Simulation summary

C₁₀H₂₀O₇ [P-1, No. 2] by r²SCAN+rVV10 → electrons per atom (filled shells, C 2p) 2.7, band centre from the valence band top (filled shells, C 2p) -4.78 eV, electrons per atom (filled shells, H 1s) 0.6, band centre from the valence band top (filled shells, H 1s) -5.32 eV, electrons per atom (filled shells, O 2p) 4.8, band centre from the valence band top (filled shells, O 2p) -3.80 eV
Sr2I3Cl [C2/m] by r²SCAN+rVV10 → electrons per atom (filled shells, I 5p) 5.7, band centre from the valence band top (filled shells, I 5p) -1.14 eV, electrons per atom (filled shells, Cl 3p) 5.8, band centre from the valence band top (filled shells, Cl 3p) -3.09 eV
Ca₂Zn₂GeSi [P-6m2, No. 187] by r²SCAN → electrons per atom (filled shells, Zn 3d) 10, band centre from the Fermi level (filled shells, Zn 3d) -7.95 eV, electrons per atom (filled shells, Ge 4s) 1.7, band centre from the Fermi level (filled shells, Ge 4s) -8.89 eV, electrons per atom (filled shells, Ge 4p) 4.3, band centre from the Fermi level (filled shells, Ge 4p) -2.53 eV
scandium trialuminide (ScAl₃) [P6₃/mmc, No. 194] by r²SCAN → electrons per atom (filled shells, Sc 3d) 2.2, band centre from the Fermi level (filled shells, Sc 3d) -2.14 eV, electrons per atom (filled shells, Al 3p) 2.2, band centre from the Fermi level (filled shells, Al 3p) -3.71 eV
SrAu3Al3 [P21/m] by r²SCAN → electrons per atom (filled shells, Au 5d) 9.6, band centre from the Fermi level (filled shells, Au 5d) -5.34 eV, electrons per atom (filled shells, Al 3p) 2.4, band centre from the Fermi level (filled shells, Al 3p) -3.66 eV
C15H11I2MnN3 [C2/c] by r²SCAN+rVV10 → electrons per atom (filled shells, H 1s) 0.6, band centre from the valence band top (filled shells, H 1s) -6.79 eV, electrons per atom (filled shells, I 5p) 5.6, band centre from the valence band top (filled shells, I 5p) -1.48 eV
ZnPtF6 [R-3] by r²SCAN → electrons per atom (filled shells, Zn 3d) 9.9, band centre from the valence band top (filled shells, Zn 3d) -3.80 eV, electrons per atom (filled shells, Pt 5d) 7.4, band centre from the valence band top (filled shells, Pt 5d) -3.15 eV, electrons per atom (filled shells, F 2p) 5.6, band centre from the valence band top (filled shells, F 2p) -3.65 eV
Sr₃In₂Ga₄ [C2/m, No. 12] by r²SCAN → electrons per atom (filled shells, Ga 4p) 2.6, band centre from the Fermi level (filled shells, Ga 4p) -2.10 eV